First-principles data

Task: estimate the DFT-PBE result for AlCaCsF6 in F-43m.
Answer: mass density 3.51 g/cm³, energy above the convex hull of competing phases 61 meV per atom and cohesion energy 4.92 eV atom⁻¹

Task: estimate the DFT-r2SCAN result for IrLaO3 in Pnma.
Answer: shear modulus 55 GPa and modulus of elasticity 151 GPa

Task: estimate the r²SCAN+U result for Fe5Na4O10 in C2/m.
Answer: enthalpy of formation -1.71 eV atom⁻¹

Q: What does r²SCAN0 give for Cs2KYBr6 in Fm-3m?
A: The volume per atom is 40.6 A^3/atom.

Task: estimate the DFT-r2SCAN result for AlPtHf in P-62m.
Answer: calculated VBM–CBM gap 0.00 eV

Q: What does r²SCAN+rVV10 give for NaHSO4 in P21/c?
A: The calculated smallest direct gap is 6.47 eV.

Q: What does a learned potential, on a structure that the potential relaxed and DFT didn't give for Nb3C in P63/mmc?
A: The MLIP-relaxed volume (no DFT relaxation) is 15.15 A^3/atom, the MLFF formation energy E_form of the MLFF-optimised structure without DFT re-optimisation is -0.309 eV atom⁻¹ and the machine-learned force field energy above the hull of competing phases (MLFF-optimised geometry, not optimised by DFT) is 148 meV per atom.

Task: estimate the r²SCANh result for BeSiN2 in Pm.
Answer: enthalpy of formation -1.42 eV atom⁻¹

Task: estimate the DFT-r2SCAN result for Zn2Cu2Eu3P4 in P-3m1.
Answer: largest atom-resolved magnetic moment 6.80 μ_B, net magnetization 1.14 T, magnitude of the spin polarization at the Fermi level 100 % and magnetic energy difference ΔE = E_other − EFM (lowest-energy other order) 2 meV per magnetic atom

Q: What does DFT-HSE06 give for KAgPdF6 in I-4?
A: The calculated VBM–CBM gap is 1.87 eV.

Task: estimate the PBE force theorem, Monte Carlo result for MnNbAs in Pnma (transition: Néel).
Answer: force-theorem Neel temperature 434 K

Task: estimate the DFT-r2SCAN result for AlAgRbF6 in Imma.
Answer: mass density 4.22 g/cm³, energy above the convex hull of competing phases 4 meV per atom and cohesion energy 4.26 eV atom⁻¹

Q: What does DFT-r2SCAN give for BiZn2O6P in Pnma?
A: The volume per atom is 12.3 A^3/atom.

Task: estimate the DFT-HSE06 result for InP3 in R-3m.
Answer: calculated VBM–CBM gap 0.00 eV

Q: What does r²SCAN+U give for Zr2FeSrCs2F14 in Amm2?
A: The volume per atom is 17.0 A^3/atom.

Task: estimate the DFT-r2SCAN result for NbRbOF4 in C2.
Answer: volume per atom 16.3 A^3/atom

Q: What does DFT-r2SCAN give for Au2Li8S5 in I4/m?
A: The mass density is 4.04 g/cm³, the energy above the convex hull of competing phases is 2 meV per atom and the cohesion energy is 3.52 eV atom⁻¹.

Task: estimate the DFT-r2SCAN result for MnSbTe in P213.
Answer: mass density 6.39 g/cm³ and D(EF) 0.28 per eV per atom

Q: What does DFT-PBE give for Ba2P7Cl in P21/m?
A: The magnetic moment per atom is 0.00 μB per atom.

In experiments on PbSe (rocksalt, Fm-3m), the band gap is 0.26 eV (direct).
Task: estimate the an optimally tuned hybrid with spin-orbit coupling result for PbSe in R-3.
Answer: calculated VBM–CBM gap 1.43 eV

Q: What does r²SCAN+U give for Al2Ni7O10 in P-3m1 (remark: the magnetic order is undecided)?
A: The largest atom-resolved magnetic moment is 1.68 μ_B and the net magnetization is 0.13 T.

Task: estimate the DFT-r2SCAN result for NiRbBr3 in Pm-3m.
Answer: magnetic moment per atom 0.00 μB per atom

Q: What does DFT-r2SCAN give for a (100)-oriented surface of rock-salt LaSb?
A: The surface formation energy is 0.54 J m⁻².

Q: What does r²SCAN+rVV10 give for NaCa2GdTe4 in I4/mmm?
A: The magnetic moment per atom is 0.00 μB per atom.